crystal & space group & functional & remark & highest polar LO phonon frequency [cm^-1] \\
\hline
sternbergite (AgFe$_{2}$S$_{3}$) & - & r2SCAN and HSE06 & - & 411 \\
monoclinic Bi$_{2}$FeF$_{8}$ & C2/m, monoclinic & r2SCAN+U and HSE06 & - & 583 \\
InAlWO6 & #163 & r²SCAN & - & 800 \\
MnFeP4O12 & C2/c & r2SCAN+U and HSE06 & - & 1358 \\
orthorhombic RbB$_{3}$O$_{5}$ & P2$_{1}$2$_{1}$2$_{1}$, orthorhombic & r²SCAN & - & 1497 \\
monoclinic CaP$_{4}$ & P2$_{1}$/c, monoclinic & r²SCAN & - & 463 \\
Ruddlesden-Popper Rb$_{2}$CdCl$_{4}$ & - & r2SCAN and r2SCAN+rVV10 & - & 293 \\
trigonal DyAl$_{3}$Cl$_{12}$ & P3$_{1}$12, trigonal & r2SCAN and r2SCAN+rVV10 & - & 590 \\
monoclinic Sb$_{3}$O$_{2}$F$_{5}$ & P2/c, monoclinic & r2SCAN and r2SCAN+rVV10 & has imaginary modes & 704 \\
SrCuAs & P63/mmc & r²SCAN & - & 215 \\
cubic CuFeCr$_{4}$S$_{8}$ & F$\bar{4}$3m, cubic & r2SCAN+U and HSE06 & - & 381 \\
orthorhombic ordered Mg$_{0.25}$Zn$_{0.75}$O & Pmn2$_{1}$, orthorhombic & r²SCAN & - & 630 \\